Calculated properties

Compound	System	Method	Remark	Result
V_O defect in the interface region of a-Al₂O₃ on a-InGaZnO₄	1.6 Å into the amorphous InGaZnO4 from interface 2, total charge +1, reaction: H in the O vacancy → the vacancy + H on a nearby anion	HISS	one path at one site in one model; the products have a lower arrangement; not checked against measurements	reverse barrier 1.06 eV; reaction energy (final less initial state) 0.74 eV
α-cristobalite SiO₂(101) surface with 4.9 single silanols/nm²	etch step (*O)3Si(CF3) + HF(g) + H2O(g) → (*O)2SiF(CF3) + *OH + H2O(g) (HF breaking the Si-O back bond, with H2O as the proton's relay), in-plane cell area of 1.63 nm²	RPBE//r2SCAN+rVV10	r2SCAN+rVV10 missed its lab check on barriers; a lower path may exist; the product is barely a minimum; the saddle may be that of another motion	reverse barrier (from the adsorbed products) 0.02 eV
clean GaAs(001)-c(4×4)β	reaction H2(g) → H* + H* (dissociative adsorption) at the two atoms of one dimer (bare As and bare As), the dimer is the middle one of its block, 1.28 nm² cell	RPBE//r2SCAN+rVV10	r2SCAN+rVV10 missed its lab check on barriers; other bonds change too	reverse barrier 0.86 eV
H-covered Si(001)-(2×1) whose reaction site has one P atom directly underneath	reaction GeH4(g) + H* → GeH3* + H2(g) (exchange with a surface group; the molecule's Ge atom gives one of its own H atoms to the leaving group, and takes the surface's) at a surface Si atom, surface supercell of 2.36 nm²	rev-vdW-DF2//r2SCAN+rVV10	not checked against measurements; other bonds change too; the product isn't quite the equation's; the saddle covers only part of the step	reverse barrier (from the adsorbed products) 0.96 eV
regular Al-O bond near the interface of Al2O3 on Al0.25Ga0.75N(0001)	1.6 Å into the amorphous Al2O3 from interface 1, the Ga face, (0001), of Al0.25Ga0.75N against Al2O3, total charge 0, reaction: Al-O + H2 → Al-H + H-O	RPBE	one path at one site in one model; the end is hardly a minimum; not checked against measurements	reverse barrier 0.00 eV; reaction energy (final less initial state) 0.49 eV
O vacancy near the interface of HfO₂/SiO₂ on the Si(001) substrate	0.3 Å into the Si from interface 1, the upper (001) face of Si against SiO2, total charge 0, reaction: among the atoms of Si-Si + HCl, a step that breaks Si-Si, Hf-Cl and O-H and forms Si-H, Si-Cl and Si-H	HSE06	one path at one site in one model; a more direct path may be much lower; an end point may not be fully relaxed; more than one step, with one saddle converged; the path dips below its end; not checked against measurements	reverse barrier 0.85 eV
an O vacancy near the interface of monoclinic HfO2(001) on amorphous SiO2	1.5 Å into the monoclinic HfO2 from interface 1, total charge 0, reaction: the O vacancy + H2 → 2 H on its cations	HSE06	one path at one site in one model; the H2 is bound to the site; not checked against measurements	reverse barrier 1.37 eV
NH₂/NH-terminated a-Si₃N₄ (4.3 NH₂ nm⁻², 4.3 NH nm⁻²)	etch step (*N)2SiF2 + H2O(g) → (*N)SiF2(OH) + *NH (H2O breaking the Si-N back bond; once the site has reacted with 1 HF; the site also has a dative bond to *NH), at the Si that starts bonded to F at 1.64, F at 1.68, N at 1.86, N at 1.96 and N at 1.97 Å, whose 1.96 Å bond breaks, 1.16 nm² cell	r2SCAN+rVV10	this method missed its lab check on barriers; a barrierless path may exist; a higher saddle may lie on the way; its edge-sharing tetrahedra may be unusually reactive; one patch of a glass that a learned potential made; one site of one small amorphous model; other bonds change too; the saddle covers only a later part of the step; the saddle covers only part of the step; the surface is metastable, as it has a lower form	reverse barrier 1.87 eV
Si(111), with one H on each top Si atom	etch step (*Si)3SiF + HF(g) + NH3(g) → (*Si)2SiF2 + *SiH + NH3(g) (HF breaking the Si-Si back bond, with NH3 as the proton's relay), 1.15 nm² cell	r2SCAN+rVV10	this method missed its lab check on barriers; a higher saddle may lie on the way; the saddle covers only a later part of the step; the saddle covers only part of the step	reverse barrier (from the adsorbed products) 1.40 eV
Ge dangling bond with two Ge and one O back bonds near the Ge(001)/GeO₂ interface	0.9 Å into the Ge from interface 1, total charge 0, reaction: Ge-H + H2O → Ge-OH + H2	HSE06	one path at one site in one model; an end point may not be fully relaxed; more than one step, with one saddle converged; the products have a lower arrangement; not checked against measurements	reverse barrier 0.58 eV
Si0.5Ge0.5(100)-(2×1), with one Cl on each dimer atom	etch step (*Ge)(*Si)SiCl2 + Cl(g) → (*Si)SiCl3 + *Ge• (Cl• breaking the Si-Ge back bond, from the Si side; once the site has reacted with 1 Cl2), 1.22 nm² cell	rev-vdW-DF2//r2SCAN+rVV10	r2SCAN+rVV10 missed its lab check on barriers; includes the strain of a crowded layer; its electronic state is in doubt; one random arrangement of the alloy; semilocal DFT tends to lower or remove radicals' barriers; the saddle covers only a later part of the step; the saddle covers only part of the step	reverse barrier 0.54 eV
a-HfO₂ with 6.7 F/nm²	etch step *HfF4 + HF(g) → *HfF4-F + H (on 1 O) (HF splitting its H-F bond), bonded neighbors of one Hf in the initial state: O (1.96, 2.03, 2.03 Å), F (2.16, 2.18, 2.25, 2.43 Å), lateral cell area 1.19 nm²	r2SCAN+rVV10	not checked against measurements; a barrierless path may exist; a higher saddle may lie on the way; one patch of a glass that a learned potential made; one site of one small amorphous model; other bonds change too; the product isn't quite the equation's; the saddle covers only a later part of the step; the saddle covers only part of the step; the surface is metastable, as it has a lower form	reverse barrier 0.15 eV
otherwise H-covered 4H-SiC(0001) with bilayer steps	reaction BH2* → BH* + H* (decomposition of an adsorbed fragment; the group's H moves to a surface C atom that is two bonds from its site) at two neighbouring atoms of a step's edge (C-BH2 and bare C), 2.62 nm² cell	rev-vdW-DF2//r2SCAN+rVV10	r2SCAN+rVV10 missed its lab check on barriers; other bonds change too	reverse barrier 1.42 eV
Ge(110) surface with Cl termination	reaction GeH4(g) + Cl* → GeH3* + HCl(g) (exchange with a surface group; the two bonds swap partners) at a surface Ge atom, surface supercell of 1.36 nm²	HSE06-D3(BJ)//r2SCAN+rVV10	not checked against measurements; a state may be no true minimum; includes the strain of a crowded layer	reverse barrier (from the adsorbed products) 0.29 eV
silicon dangling bond back-bonded to three nitrogen atoms near the interface of Si₃N₄ on polar Al₀.₂₅Ga₀.₇₅N faces	5.1 Å into the amorphous Si3N4 from interface 2, the N face, (000-1), of Al0.25Ga0.75N against Si3N4, total charge 0, reaction: Si-H + H′2 → Si-H′ + HH′	r2SCAN+rVV10	one path at one site in one model; the products have a lower arrangement; not checked against measurements	reverse barrier 0.55 eV; reaction energy (final less initial state) 1.73 eV
V_O defect in the interface region of a-Al₂O₃ on a-InGa₃Zn₂O₈	6.7 Å into the amorphous InGa3Zn2O8 from interface 2, total charge +1, reaction: H in the O vacancy → the vacancy + H on a nearby anion	HSE06	one path at one site in one model; more than one step, with one saddle converged; the products have a lower arrangement; not checked against measurements	reverse barrier 1.70 eV
V_O defect in the interface region of a-Al₂O₃ on a-SiO₂	0.5 Å into the amorphous SiO2 from interface 1, total charge +1, reaction: H in the O vacancy → the vacancy + H on a nearby anion	HSE06	one path at one site in one model; more than one step, with one saddle converged; the products have a lower arrangement; not checked against measurements	reverse barrier 0.42 eV
an O vacancy near the interface of Al2O3 on GaN(0001)	1.1 Å into the amorphous Al2O3 from interface 2, the N face, (000-1), of GaN against Al2O3, total charge 0, reaction: among the atoms of the O vacancy + H2, a step that breaks O-Al, Al-O, Al-Al, Al-H and O-H and forms Al-O, Al-H, Al-H, Al-O, Al-H, Al-O and Al-H	r2SCAN	one path at one site in one model; a more direct path may be much lower; not checked against measurements	reverse barrier 2.37 eV
C3≡Si• dangling bond near the SiO₂/4H-SiC(11̄00) interface	0.2 Å into the 4H-SiC from interface 1, total charge 0, reaction: Si• + H2 → Si-H + H	RPBE	one path at one site in one model; the end was held apart, and is no minimum; a doubtful saddle; no saddle lies above both ends; the same calculation in HSE06 missed its lab check	reverse barrier 0.00 eV
N DB with three Ga back bonds near the SiO₂/(11̄00) GaN interface	0.8 Å into the GaN from interface 1, total charge 0, reaction: N• + H2 → N-H + H	HISS	one path at one site in one model; the products have a lower arrangement; not checked against measurements	reverse barrier 0.65 eV; reaction energy (final less initial state) -0.48 eV
a Si dangling bond (backed by two O and one Si) near the interface of SiO2 on Si(001) (model 2)	0.9 Å into the amorphous SiO2 from interface 1, total charge +1, reaction: Si-H → bare Si + H in a nearby bond	HISS	one path at one site in one model; the same calculation in HSE06 missed its lab check	reverse barrier 0.70 eV
N dangling bond (backed by two Si) near the interface of Si₃N₄ on the polar faces of GaN	1.8 Å into the amorphous Si3N4 from interface 2, the N face, (000-1), of GaN against Si3N4, total charge 0, reaction: among the atoms of N• + H2, a step that breaks N-H and N-H and forms N-H	LC-ωPBE	one path at one site in one model; a more direct path may be much lower; an end point may not be fully relaxed; more than one step, with one saddle converged; the products have a lower arrangement; not checked against measurements	reverse barrier 0.19 eV
regular O atom near the interface of amorphous SiO2 on β-Ga2O3(-201)	1.3 Å into the amorphous SiO2 from interface 2, total charge +1, reaction: among the atoms of O-H, a step that breaks Ga-O, Ga-O and O-H and forms O-H	r2SCAN	one path at one site in one model; a more direct path may be much lower; the products have a lower arrangement; not checked against measurements	reverse barrier 0.11 eV
dangling bond on an N atom bonded to two Si, near the Si₂N₂O–Si(001) interface	0.9 Å into the amorphous Si2N2O from interface 1, total charge 0, reaction: N-H → bare N + H in a nearby bond	HSE06	one path at one site in one model; the atom ends bonded to another, not bare; the bonds that change differ from those named; not checked against measurements	reverse barrier 2.06 eV; reaction energy (final less initial state) 0.55 eV
a regular Ga-O bond near the interface of amorphous HfO2 on amorphous InGaZn4O7	2.1 Å into the amorphous InGaZn4O7 from interface 1, total charge 0, reaction: Ga-O + H2 → Ga-H + H-O	HISS	one path at one site in one model; the products have a lower arrangement; not checked against measurements	reverse barrier 0.52 eV; reaction energy (final less initial state) -0.17 eV
unsaturated Si bond (backing atoms Ge, Ge, O) in the vicinity of the boundary between HfO₂/SiO₂ and Si₀.₇₅Ge₀.₂₅(001) constrained to the Si in-plane lattice parameter	0.4 Å into the Si0.75Ge0.25 from interface 4, the lower (001) face of Si0.75Ge0.25 against SiO2, total charge 0, reaction: Si-F + H2O → Si-OH + HF	HISS	one path at one site in one model; not checked against measurements	reverse barrier 0.42 eV
an N dangling bond (backed by two Si) near the interface of nitrided SiO2 on Si0.75Ge0.25(110) strained to Si	0.3 Å into the amorphous SiO2 from interface 2, total charge 0, reaction: N-H → bare N + H in a nearby bond	HSE06	one path at one site in one model; the atom ends bonded to another, not bare; the bonds that change differ from those named; not checked against measurements	reverse barrier 2.46 eV; reaction energy (final less initial state) 0.73 eV
(110) surface of molybdenum carrying 5.4 Cl per nm² on the terrace	etch step *MoO2 + *Cl → MoO2Cl(g) (the Mo is an adatom, and takes Cl from the terrace), cell area 1.12 nm²	rev-vdW-DF2//r2SCAN+rVV10	not checked against measurements; a lower path may exist; the product is barely a minimum	reverse barrier (from the adsorbed products) 0.02 eV
unsaturated As bond with As, Ga and In back-bonds, one each, near the interface of Al₂O₃ on As-terminated In₀.₅Ga₀.₅As(001)	1.4 Å into the In0.5Ga0.5As from interface 2, the lower As-terminated (001) face of In0.5Ga0.5As against Al2O3, total charge 0, reaction: As-H → bare As + H in a nearby bond	HISS	one path at one site in one model; the bonds that change differ from those named; not checked against measurements	reverse barrier 1.67 eV
Ga DB backed by three N atoms near the GaN(0001)/Al₂SiO₅ interface	0.9 Å into the GaN from interface 1, the Ga face, (0001), of GaN against Al2SiO5, total charge +1, reaction: Ga-H + H on an anion → bare Ga + H2	HISS	one path at one site in one model; not checked against measurements	reverse barrier 0.22 eV
H-passivated AlN(0001)	reaction Mg(C5H5)2(g) + H* → MgC5H5* + C5H6(g) (exchange with a surface group; the molecule's C atom bonds to the surface group's H atom, and the rest of the molecule stays on the surface) at a surface Al atom, three-quarters of the surface atoms H-terminated, A = 1.00 nm² per cell	r2SCAN+rVV10	not checked against measurements; the product isn't quite the equation's	reverse barrier (from the adsorbed products) 2.54 eV
V_O defect in the interface region of a-HfO₂ on a-Al₂O₃	1.9 Å into the amorphous HfO2 from interface 1, total charge +2, reaction: H in the O vacancy + H on a nearby anion → the vacancy + H2	HSE06	one path at one site in one model; not checked against measurements	reverse barrier 2.50 eV